{"formula": "bare buckled-dimer Si(100)-p(2×2) surface", "case": "band of the symmetric C-H stretch of CH2 bonded to C and N (the lower in wavenumber of 2 such; one mode per cell) at the reacting site after the step Hf(NEtMe)4 → Hf(NEtMe)3* + NEtMe*, cell area 1.2 nm²", "xc": "GGA-PBEsol", "remark": "the product may have lower forms", "harm. freq. [1/cm]": 2811}
{"formula": "α-cristobalite SiO2(101) with 4.9 single silanols per nm²", "case": "band of the antisymmetric deformation of SiH3 bonded to O (2 modes per cell) at the reacting site before the step O-SiH3* + H2O → O-SiH2(OH)* + H2 (earlier: SiH3(NiPr2) binds at O-H and loses NiPr2 as HNiPr2), 1.6 nm² cell", "xc": "rev-vdW-DF2", "remark": "such values missed their lab check in r2SCAN+rVV10", "intensity-weighted average harmonic wavenumber [1/cm]": 929}
{"formula": "β-Si3N4", "sg": "P63/m", "case": "C on Si's site next to Hf on Si's site, charge -2, C1 symmetry, local vibrational mode: the 2nd highest of 2, mainly a stretch of N-C", "xc": "RPBE at r²SCAN's lattice", "harm. freq. [1/cm]": 1224}
{"formula": "baddeleyite-type hafnia", "case": "interstitial nitrogen (Nᵢ), charge +2, C1 symmetry, local vibrational mode: the 2nd highest of 2, an asymmetric O-N-O stretch", "xc": "RPBE at r²SCAN's lattice", "remark": "its lab check passed, but had no case like this", "harm. freq. [1/cm]": 889}
{"formula": "hydroxylated α-Al₂O₃(0001) surface with 15.3 bridging OH groups per nm²", "case": "band of the bend of OH bonded to two Al (the 2nd highest in wavenumber of 3 such; 2 modes per cell) at the reacting site before the step O-H* + O-HfCl3* → (O)2HfCl2* + HCl (earlier: HfCl4 binds at O-H and loses Cl as HCl), cell area 1.4 nm²", "xc": "rev-vdW-DF2", "remark": "such values missed their lab check in r2SCAN+rVV10", "intensity-weighted average harmonic wavenumber [1/cm]": 838}
{"formula": "wurtzite GaN", "sg": "P63mc", "case": "vacancy of Ga next to interstitial H, charge -2, Cs symmetry, local vibrational mode: the 3rd highest of 4, a bend or wag of H across its bond to N", "xc": "HSE06 at r²SCAN's lattice", "harm. freq. [1/cm]": 1053}
{"formula": "4H-silicon carbide", "case": "sulfur incorporated on the carbon sublattice neighboring interstitial oxygen (S_{C}–Oᵢ), 4H polytype, charge 0, Cs symmetry, local vibrational mode: the highest of 2", "xc": "PBEsol at r²SCAN's lattice", "remark": "the structure may be metastable in r2SCAN; may lie within the host's longitudinal optical band", "harm. freq. [1/cm]": 972}
{"formula": "gaseous TiOBr2⁺", "case": "doublet, cation of: dibromooxotitanium", "xc": "ωB97X-D3(BJ)", "ω_1 (harmonic, 6 modes in ascending order) [1/cm]": 134, "ω_2 (harmonic, 6 modes in ascending order) [1/cm]": 144, "ω_3 (harmonic, 6 modes in ascending order) [1/cm]": 175, "ω_4 (harmonic, 6 modes in ascending order) [1/cm]": 276, "ω_5 (harmonic, 6 modes in ascending order) [1/cm]": 358, "ω_6 (harmonic, 6 modes in ascending order) [1/cm]": 1189}
{"formula": "H-terminated Ge(110) (apart from the reaction site)", "case": "band of the Ge-H stretch of GeH bonded to three Ge (mixed with the Si-H stretch of SiH bonded to Ge; one mode per cell) at the reacting site after the step SiH3* → SiH* + H2(g) (at two bonded surface atoms (Ge-SiH3 and Ge-H)), cell area 1.4 nm²", "xc": "GGA-PBEsol", "remark": "the product may have lower forms", "harm. freq. [1/cm]": 2009}